{"compound": "SnGe5N8", "space_group": "Pm", "system": "neutral N vacancy (site 7 of 8), 28-atom cell, from the pure elements", "method": "DFT (PBE)", "remark": "doubtful: it includes the strain energy of another functional's geometry", "formation enthalpy [eV]": 1.89}
{"compound": "Ba₂O₆SnZr", "space_group": "P4/mmm", "system": "point defect V_{O}⁰ (next to 2 Sn), vs. pure elements, 30 atoms/cell", "method": "LAK", "remark": "doubtful: it includes the strain energy of another functional's geometry", "formation enthalpy [eV]": 5.26}
{"compound": "wurtzite CdS(101̄0)", "system": "14.6-Å-thick slab", "method": "DFT (PBE)", "electron affinity (EA) [eV]": 4.60, "lab value": "CdS (P63mc): electron affinity 4.5 eV (approximate value)"}
{"compound": "CsI₃(010)", "space_group": "Pnma", "system": "10.2-Å-thick slab", "method": "PBE0@PBE", "IP [eV]": 6.65}
{"compound": "MoNb₂O₁₀W", "space_group": "P4̄m2", "method": "DFT (PBEsol)", "ΔHf [eV/atom]": -2.34}
{"compound": "rock salt BiLu(001)", "space_group": "Fm3̄m", "system": "12.3-Å-thick slab", "method": "DFT (r2SCAN)", "work function [eV]": 4.06}
{"compound": "Si₄TiW", "space_group": "F222", "system": "point defect Zr_{Ti}, 1 of 6 replaced", "method": "DFT (PBEsol)", "unit-cell parameter a [Å]": 4.674, "lattice parameter b [Å]": 8.233, "lattice constant c [Å]": 8.553, "mean distance between the dopant and its 14 nearest neighbours [Å]": 2.840, "volumetric strain based on volume per atom [%]": 1.425}
{"compound": "sulphotsumoite (Bi₃STe₂)", "system": "point defect O_{S}, 1 of 6 replaced", "method": "PBE+D3(BJ)", "unit-cell parameter a [Å]": 4.309, "lattice constant c [Å]": 22.80, "mean distance between the dopant and its 3 nearest neighbours [Å]": 2.335, "volumetric strain based on volume per atom [%]": -1.746}
{"compound": "ferroelectric LiNbO₃(112̄0)", "space_group": "R3c", "system": "10.3-Å-thick slab", "method": "DFT (PBE)", "electron affinity (EA) [eV]": 3.99, "lab value": "LiNbO3 (R3c): electron affinity 1.5 eV"}
{"compound": "MoSi₈W₃(010)", "space_group": "Cmmm", "system": "7.8-Å-thick slab", "method": "DFT (r2SCAN)", "D(E) averaged from about 0.2 eV below to about 0.2 eV above EF [states/eV per atom]": 0.505}
{"compound": "InKS₂(112̄0)", "space_group": "R3̄m", "system": "3.9-Å-thick slab", "method": "DFT (r2SCAN)", "average nearest-neighbour interatomic distance [Å]": 2.675, "vertical distance between the film's topmost and bottommost nuclei [Å]": 2.413, "min. internuclear distance [Å]": 2.491}
{"compound": "MgCdAlIn3S8", "space_group": "R3m", "method": "LAK", "remark": "doubtful: it includes the strain energy of another functional's geometry", "ΔHf [eV/atom]": -1.07}